Simulation summary

GGA-PBEsol predicts that the (010) surface of B4PAs2Sb [Cm] (6.8 Å film) has a CBM depth below vacuum of 4.9 eV. GGA-PBEsol gives the neutral point defect Vac_La in LaYPd2 [P4/mmm] (calculated in a cell of 32 atoms) a DOS near E_F (about ±0.4 eV) of 0.688 states/eV per atom. HSE06 gives AgNi5Se8 [I-4m2] a DOS near E_F (about ±0.4 eV) of 0.472 states/eV per atom. r²SCAN predicts that the point defect Al_Zn in Sr3CoZnO6 [R-3c] (1 of 4 replaced) (remark: doubtful: the run may have ended in a false, metastable or unconverged electronic or spin state) has an energy of substitution of -4.3 eV. r²SCAN+rVV10 gives Zn substituting for In (site 1 of 6) in In3AlN4 [P3m1] (1 in 18) (remark: doubtful) a total magnetic moment per cell of 0.268 μ_B and a max. atomic spin moment m_s of 0.051 μ_B. LDA predicts that the point defect Sn_Si (site 2 of 2) in YSi3 [I4/mmm] (1 of 24 replaced) (remark: doubtful: it includes the strain energy of another functional's geometry) has an energy of substitution of 0.6 eV. r²SCAN+SOC gives HfNb2VC4 [I4/mmm] a DOS near E_F (about ±0.2 eV) of 0.378 states/eV per atom. r²SCAN gives the point defect P_S in Zr5Pb3S [P63/mcm] (1 of 4 replaced) a DOS near E_F (about ±0.4 eV) of 0.503 states/eV per atom. BLYP gives MgMnAu2 (110) [P4/mmm] (t_film = 6.8 Å) a net magnetization of 1.0 μB per atom. HSE06 gives ordered Mg0.5Zn0.5S (11-20) [P3m1] (t_film = 7.8 Å) an average nearest-neighbour interatomic distance of 2.319 Å, an extent of the slab's atomic coordinates along the surface normal of 6.262 Å and a closest atom–atom distance of 2.252 Å. r²SCAN predicts that Mn3Fe9CoNi2 [Cm] has a calculated electronic band gap of 0.0 eV. r²SCAN+rVV10 gives ordered HgS0.5Se0.5 (110) [I-42d] (t_film = 8.5 Å) a specific surface energy of 0.3 J m⁻². PBE0 gives V substituting for Ga (site 2 of 2) in CaGa4O7 [C2/c] (1 in 8) a calculated width of the largest electronic gap close to E_F of 3.055 eV, a calculated highest occupied to lowest unoccupied eigenvalue gap of 3.055 eV, a total magnetic moment per cell of 2 μ_B and a max. atomic spin moment m_s of 1.556 μ_B. GGA-PBEsol gives ordered Sr0.5Ca0.5Se2 [P4/nbm] a ΔH_f of -1.3 eV/atom. HSE12s predicts that Ni8P (101) [I4/mmm] (t_film = 9.4 Å) (remark: doubtful: it includes the strain energy of another functional's geometry) has a specific surface energy of 0.5 J m⁻². r²SCAN predicts that the neutral point defect Vac_Mg in MgLa2InN [P4/mmm] (calculated in a cell of 30 atoms) has a DOS near E_F (about ±0.4 eV) of 0.482 states/eV per atom. r²SCAN gives the point defect Cd_Zn in AgZn2AlS4 [I-42m] (1 of 8 replaced) a lattice parameter a of 5.577 Å, a c lattice constant of 10.66 Å, a mean dopant-site bond length (CN = 4) of 2.519 Å and a volumetric strain based on volume per atom of 1.667 %. GGA-PBEsol gives Mg5Zn2O7 [Immm] a Voigt–Reuss–Hill shear modulus of 102.5 GPa, a Young's modulus (Voigt–Reuss–Hill average) of 254.9 GPa and an isotropic Poisson ratio (VRH) of 0.243. HSE06 predicts that a neutral Cu-on-Al antisite (next to 4 Al, 6 Cu and 2 Zr) in ZrCu7Al5 [C2] (26-atom cell) has a DOS near E_F (about ±0.4 eV) of 0.282 states/eV per atom. LDA+U gives Rb2CdNiF6 [Fm-3m] (remark: not the ground state) a net magnetization of 0.2 μB per atom. MS0 predicts that Y3MnAl3Ge2 [P-62m] (remark: not the ground state; doubtful: it includes the strain energy of another functional's geometry) has a ΔH_f of -0.7 eV/atom. mBEEF predicts that the point defect P_N (next to 1 C) in MnC4N6 [P42/mnm] (1 of 24 replaced) (remark: not the ground state; doubtful: it includes the strain energy of another functional's geometry) has an energy of substitution of 1.6 eV. GGA-PBEsol gives a (001) film of VMo (about 12 Å thick ({100} on the underlying cubic axes), with W for the outermost Mo) a vacuum work function of 4.4 eV. r²SCAN predicts that the neutral point defect Vac_P in BeGePAs [I212121] (calculated in a cell of 64 atoms) has a total magnetic moment per cell of 1 μ_B and a max. atomic spin moment m_s of 0.131 μ_B.